First-principles data

Calculations on CuZn8 (space group I4/mmm) with DFT (r2SCAN) yield a copper 3d occupation number per atom of 9.8, a Cu 3d-band center vs. E_F (occupied states) of -3.59 eV, a zinc 3d occupation number per atom of 10 and a Zn 3d-band center vs. E_F (occupied states) of -8.04 eV.
With DFT (r2SCAN), we obtain for La3RhSn5 (space group P-62m) a lanthanum 5d density of states at the Fermi energy per eV per lanthanum atom of 0.79, a lanthanum 4f density of states at the Fermi energy per eV per lanthanum atom of 0.11, a rhodium 4d density of states at the Fermi energy per eV per rhodium atom of 1.08, a tin 5s density of states at the Fermi energy per eV per tin atom of 0.10 and a tin 5p density of states at the Fermi energy per eV per tin atom of 0.40.
With DFT (r2SCAN), we obtain for CSbTiZr (space group P-6m2) an imaginary dielectric function ε_2 (interband only) at 0.5 eV of 46, an imaginary dielectric function ε_2 (interband only) at 0.75 eV of 32, an imaginary dielectric function ε_2 (interband only) at 1 eV of 30, an imaginary dielectric function ε_2 (interband only) at 1.25 eV of 28, an imaginary dielectric function ε_2 (interband only) at 1.5 eV of 26 and an imaginary dielectric function ε_2 (interband only) at 2 eV of 19.
Calculations on Mo6O24Rb8Zr (space group C2/m) with r2SCAN shifted to the HSE06 gap yield a long-wavelength index of refraction of 1.82, an ε_inf of 3.32, a refractive index at a wavelength of 589 nm of 1.86, a long-wavelength birefringence of 0.033, a birefringence at a wavelength of 589 nm of 0.035 and an Abbe value of 33.